formula	symmetry	case	functional	remark	result	experiment
ScCuAl<sub>2</sub>	P4/mmm	-	HISS	-	atomic volume 16 Å^3/atom	-
Ta<sub>3</sub>NbV<sub>2</sub>N<sub>6</sub>	P-6	-	PET-OMAD-S (machine-learned potential)	-	min. optical phonon freq. at Γ (imag. as negative) 164.4 cm^-1	-
AgHg<sub>2</sub>InS<sub>4</sub>	I-42m	-	SOGGA	-	atomic volume 24 Å^3/atom	-
Sc<sub>3</sub>Co<sub>2</sub>Ga	P4/mmm	-	r²SCAN	doubtful	spin polarization P close to the Fermi level 25.55 %	-
BeCd<sub>2</sub>Zn<sub>2</sub>S<sub>5</sub>	Imm2	-	GGA-PBEsol	-	computed direct band gap 1.717 eV	-
Cu<sub>2</sub>Si	P-62m	-	N12	-	formation energy from the elements -0.1 eV per atom	-
A15 iron	-	-	MS-B86bl	-	net magnetic moment μ 2.6 μ_B/atom	Fe (bcc, Im-3m): saturation moment per atom 2.219 μB (extrapolated to 0 K)
Pt6SnPb5	R32	-2.25% biaxial strain in the (0001) plane, other dimensions held	rev-vdW-DF2	-	density of states within about 0.4 eV of the Fermi energy 0.457 states/eV per atom; elastic strain energy 15.28 meV/atom; average in-plane stress (tensile positive) -5.185 GPa	-